| Compound | System | Functional | Remark | E$_A$ (Arrhenius) for volatile product desorption at 250 °C [eV] | 250 °C desorption rate constant of the gaseous product, as log10(k/s⁻¹) |
|---|---|---|---|---|---|
| amorphous SiO2 with 4.1 OH per nm², carrying the product of O-H* + Ru(C6H6)(chd) → O-Ru(C6H6)(chd·H)* | reaction Ru(C6H6)(chd·H)* + H2 → RuH(C6H6)(chd·H)* + H* (with that H on an atom that held the fragment, and then RuC12H16 leaves to the gas), 1.45 nm² cell, gas at 10 Pa | transition-state theory on optB88-vdW//r²SCAN+rVV10 | not checked against measurements; one patch of a glass that a learned potential made; the precursor's own reaction is doubtful; the reference surface relaxed to a lower form; the slab has a lower form; with estimated vibrations | 1.51 | 4.6 |
| amorphous Al$_2$O$_3$ with 7.2 OH/nm² | reaction O-H* + WOCl4 → O-WOCl3* + HCl, 1.11 nm² cell, gas at 10 Pa | transition-state theory on HSE06-D3(BJ)//r²SCAN+rVV10 | not checked against measurements; one patch of a glass that a learned potential made; other bonds change too; the slab has a lower form | 0.43 | 10.1 |
| amorphous Si3N4 with 4.3 NH2 and 4.3 NH per nm² | reaction N-H* + SnCl4 → N-SnCl3* + HCl, 1.16 nm² cell, gas at 10 Pa | transition-state theory on rev-vdW-DF2//r²SCAN+rVV10 | not checked against measurements; its edge-sharing tetrahedra may be unusually reactive; one patch of a glass that a learned potential made; the slab has a lower form | 0.31 | 11.8 |
| amorphous HfO$_2$ with 6.7 OH/nm² | reaction O-H* + SiMe2(NMe2)2 → O-SiMe2(NMe2)* + HNMe2 (SiMe2(NMe2)2 = bis(dimethylamino)dimethylsilane), 1.19 nm² cell, gas at 10 Pa | transition-state theory on HSE06-D3(BJ)//r²SCAN+rVV10 | not checked against measurements; one patch of a glass that a learned potential made; other bonds change too | 0.50 | 11.8 |
| amorphous Ta$_2$O$_5$ with 4.7 OH/nm² | reaction Mo(cht)(CO)3 → Mo(cht)(CO)2* + CO (Mo(cht)(CO)3 = tricarbonyl(cycloheptatriene)molybdenum), 1.27 nm² cell, gas at 10 Pa | transition-state theory on rev-vdW-DF2//r²SCAN+rVV10 | not checked against measurements; one patch of a glass that a learned potential made; other bonds change too; the slab has a lower form | 0.35 | 12.0 |